clean Cu(111) surface, reaction Mn(iPr-amd)2 → C16H33MnN4* + H* (by C-H scission; Mn(iPr-amd)2 = bis(N,N'-diisopropylacetamidinato)manganese), A = 1.48 nm² per cell / optB88-vdW//r2SCAN+rVV10 (remark: not checked against measurements) / reaction energy to the adsorbed products relative to the separated reactants (annealed surface) -1.64 eV
chlorinated (-111) surface of monoclinic HfO₂ with terminal and bridging Cl coverages of 2.3 and 6.9 nm⁻², respectively, reaction Mo(PhEt)2 → Mo(PhEt)* + PhEt (Mo(PhEt)2 = bis(ethylbenzene)molybdenum), A = 1.31 nm² per cell / HSE06-D3(BJ)//r2SCAN+rVV10 (remark: r2SCAN+rVV10 missed its lab check on barriers; a lower path may exist; a spin crossing wasn't calculated; includes the strain of a crowded layer; the saddle may be that of another motion) / apparent barrier (transition state vs. separated reactants) 0.58 eV